rev-vdW-DF2//r²SCAN+rVV10 predicts that the etch step (*NH)(*O)2SiF + HF(g) + H2O(g) → (*NH)(*O)SiF2 + *OH + H2O(g) (HF breaking the Si-O back bond, with H2O as the proton's relay; NH in place of one of the site's O neighbours) on α-cristobalite SiO2(101) surface with 4.9 single silanols/nm² (simulation cell of 1.63 nm²) (remark: not checked against measurements) has a co-adsorption energy of the two reactant molecules (negative if bound) of -1.19 eV, a ΔE (separated reactants → separated products) of 0.25 eV, a reaction energy from separated reactants to separated products at the most favorable site found of -0.33 eV and a relative energy of the adsorbed product state (separated reactants = 0) of -0.42 eV. HSE06-D3(BJ)//r²SCAN+rVV10 with a ωB97M-V cluster correction predicts that the etch step (*Si)(*SiH)2Si(OH) + H2O(g) + H2O(g) → (*Si)(*SiH)Si(OH)2 + *SiH2 + H2O(g) (H2O breaking the Si-Si chain bond, with a second H2O as the proton's relay) on Si(110) with a monolayer of H (one on each outermost Si atom) (simulation cell of 1.25 nm²) (remark: not checked against measurements) has a co-adsorption energy of the two reactant molecules (negative if bound) of -0.76 eV, a ΔE (separated reactants → separated products) of 0.04 eV, a relative energy of the adsorbed product state (separated reactants = 0) of -0.15 eV and a desorption energy of the gas-phase product of 0.18 eV.